K2Se3 (potassium triselenide) [#36], biaxially strained by -1% in the (010) plane by DFT (LDA) -> maximum distance from K to its first-shell neighbors 3.656 angstrom, perpendicular strain ε_⊥ along the (010) normal 0.890 %
K2NiAs2 [Cmcm] by DFT (LDA) -> maximum distance from K to its first-shell neighbors 3.916 angstrom
Hf2 K2 O5 [#52] by DFT-PBEsol -> maximum distance from K to its first-shell neighbors 2.693 angstrom
KAuS [Cmcm] by DFT-PBEsol -> maximum distance from K to its first-shell neighbors 3.848 angstrom
KAlSTe [Pmm2], at 4.5 GPa by DFT-r2SCAN -> maximum distance from K to its first-shell neighbors 3.223 angstrom, volume strain ε_V -10.35 %
KAuO2 (potassium aurate) [#63] by DFT-PBE -> maximum distance from K to its first-shell neighbors 2.916 angstrom
KSrFe4As4 [C2/m], -0.5% uniaxial strain along [001] by DFT-PBEsol -> maximum distance from K to its first-shell neighbors 3.846 angstrom
Cl3 Fe1 K1 [#62] by DFT-PBEsol -> maximum distance from K to its first-shell neighbors 3.324 angstrom